hexagonal SrPt3Si2 (P6/mmm) by v2-sregTM -> density of states within about 0.4 eV of the Fermi energy 0.482 states/eV per atom
rhombohedral Na4AgCl5 (R-3m) by HSE12 -> calculated min. direct gap 5.013 eV
trigonal ordered Ta0.5Nb0.5W2 (P-3m1), (11-20)-oriented surface, t_film = 9.0 Å by r²SCAN+SOC -> electron work function 4.70 eV
CaBi2TiO6 (R3), Cd substituting for Bi (3-fold site), 1 in 6 by DFT-r2SCAN -> calculated width of the largest electronic gap close to E_F 2.340 eV, calculated occupied-unoccupied gap 0.174 eV
tetragonal VGa3 (I4/mmm), tin atom occupying a gallium lattice site (site 2 of 2), 1 in every 27 substituted by DFT-HSE06 -> substitution energy E_sub 1.31 eV
tetragonal ordered CdS0.2Te0.8 (I-4m2), neutral vacancy on the cadmium sublattice (site 2 of 3), 30-atom supercell, referenced to the pure elements by SevenNet-l3i5 (machine-learned potential) -> E_form 1.56 eV
monoclinic MgAg2SiTe3S (Cm) by DFT-r2SCAN -> calculated density 4.970 g/cm^3, average nearest-neighbour interatomic distance 2.439 angstrom, lattice parameter a 8.517 angstrom, lattice parameter b 8.691 angstrom, c lattice constant 7.435 angstrom, lattice angle β of the conventional cell 124.0 °
Ta2GaC MAX phase, phosphorus atom occupying a carbon lattice site, 1 in every 8 substituted by optB88-vdW -> density of states within about 0.4 eV of the Fermi energy 0.417 states/eV per atom
VSe5, two-dimensional crystal by TM -> spin polarization P close to the Fermi level 32.12 %, highest spin moment of any atom 1.120 Bohr magnetons
monoclinic ordered GeTe0.5S0.5Se (P21) by DFT (LDA) (remark: doubtful: it includes the strain energy of another functional's geometry) -> mixing energy relative to GeSSe and GeTeSe in the P21/c structure 12.03 meV per atom
monoclinic RbNaCuP (P21/m) by DFT-PBEsol -> mean atomic volume 25.2 Å^3/atom
calcite-type iron borate (R-3c), neutral oxygen self-interstitial, periodic cell with 40 atoms by r²SCAN50 -> calculated width of the largest electronic gap close to E_F 8.042 eV, calculated occupied-unoccupied gap 8.042 eV, net spin magnetisation per cell 0.000 Bohr magnetons, highest spin moment of any atom 4.452 Bohr magnetons
monoclinic ordered In0.875Ga0.125Se0.875S0.125 (Pm), neutral vacancy on the selenium sublattice (site 2 of 7), 32-atom supercell, referenced to the pure elements by DFT-r2SCAN (remark: doubtful: it includes the strain energy of another functional's geometry) -> E_form 2.55 eV
Zn2SSe (P1) by B3LYP -> calculated width of the largest electronic gap close to E_F 2.746 eV, calculated occupied-unoccupied gap 2.746 eV
Ti4Cu3Al (P4mm), Nb substituting for Ti (site 2 of 4), 1 in 16 by PET-MAD-S 1.6 (machine-learned potential) -> substitution energy E_sub 0.29 eV
orthorhombic Sc3Ir2Cu (Cmmm) by DFT-PBEsol -> mean atomic volume 16.3 Å^3/atom
CdZn7S7Se (P3m1), Sb substituting for Se, 1 in 4 by DFT-PBEsol (remark: doubtful: the moment doesn't fit the electron count, so bands are partly filled on this k-mesh) -> net spin magnetisation per cell 0.556 Bohr magnetons, highest spin moment of any atom 0.135 Bohr magnetons
orthorhombic ordered In0.25Al0.75N (Amm2), neutral vacancy on the aluminum sublattice (site 2 of 2), 32-atom supercell, referenced to the pure elements by DFT (LDA) (remark: doubtful: it includes the strain energy of another functional's geometry) -> E_form 9.12 eV
monoclinic Ca5LaN4 (C2/m), (010)-oriented surface, t_film = 7.2 Å by WC -> density of states within about 0.2 eV of the Fermi energy 0.303 states/eV per atom
In2Al3P5 (I-4m2), Sn substituting for P (next to 4 In), 1 in 25 by DFT (LDA) (remark: doubtful: it includes the strain energy of another functional's geometry) -> substitution energy E_sub 2.03 eV
tetragonal MgHf2Ir3 (P4/mmm), (101)-oriented surface, t_film = 9.0 Å by DFT-r2SCAN -> electron work function 3.69 eV
trigonal Ga2BP3 (P3m1) by DFT-r2SCAN -> mean atomic volume 17.4 Å^3/atom
cubic HfAuCuIn (F-43m), (110)-oriented surface, t_film = 6.9 Å by DFT-HSE06 -> calculated bandgap energy 0.00 eV
tetragonal Ru4FeAl5 (P4/mmm), (110)-oriented surface, t_film = 4.2 Å by DFT-HSE06 (remark: doubtful) -> electron work function 4.68 eV
rhombohedral CsAcSSe (R3m) by DFT-HSE06 -> mean atomic volume 37.0 Å^3/atom
TiCo2Se3 (P21/m), sheet, 1 layer by GAM (remark: doubtful) -> density of states within about 0.2 eV of the Fermi energy 0.722 states/eV per atom
orthorhombic LaY3Te4 (Cmmm), neutral vacancy on the lanthanum sublattice, 32-atom supercell, referenced to the pure elements by DFT-PBEsol -> E_form 1.03 eV
tetragonal PuGe3 (P4/mmm), tungsten atom occupying a plutonium lattice site, 1 in every 8 substituted by DFT-PBEsol -> density of states within about 0.4 eV of the Fermi energy 1.144 states/eV per atom, spin polarization P close to the Fermi level 8.93 %, net spin magnetisation per cell 4.719 Bohr magnetons, highest spin moment of any atom 4.605 Bohr magnetons
orthorhombic Fe3Pd5 (Cmmm) by DFT-PBEsol -> calculated bandgap energy 0.00 eV
tetragonal Tl2HgGeTe4 (I-42m), (001)-oriented surface, t_film = 10.5 Å by DFT-PBEsol -> surface formation energy 0.52 J/m^2
URh2Ge2 (P4/nmm), (100) surface, 6.2 Å film by PBEsol+SOC (remark: not the ground state; doubtful: the cell's symmetry or starting geometry may have kept it from a lower structure) -> electron work function 4.17 eV
α-SnO (P4/nmm), Tl substituting for Sn, 25% Tl by r²SCAN+rVV10 -> lattice parameter a 3.799 angstrom, c lattice constant 4.780 angstrom, average nearest-neighbor distance at the 4-coordinate dopant site 2.504 angstrom, volume change per atom 0.690 %